First-principles data

compound; system; method; remark; shift of the vacuum level from the unmodified surface (against the potential deep in the slab) [eV]
initially clean Si(100)-p(2×2) with buckled dimers after adsorption of 10.2 I atoms per nm²; surface unit cell of 1.18 nm²; RPBE//r2SCAN+rVV10; "a rebuilt layer, which a real surface needn't reach; r2SCAN+rVV10 missed its lab check on level shifts"; 0.20